Simulation summary

A 2D sheet of copper tungsten sulfide (Cu2WS4) (#111) (1 monolayer) was studied in HSE06 hybrid DFT, where its VBM depth below vacuum equals 6.43 eV.